Calculations on the gas-phase proton-transfer reaction WOCl4 + HI → WOCl3I + HCl with ωB97X-D3(BJ) yield a length of the newly formed W–I bond in the first product of 2.62 Å, a Mayer bond order (MBO) of the newly formed W–I bond in the first product of 1.12, a Hirshfeld charge q(W) in the first product of 0.63 e, a length of the newly formed H–Cl bond in the second product of 1.28 Å and a second-product Mayer bond order for the newly created H–Cl bond of 0.99.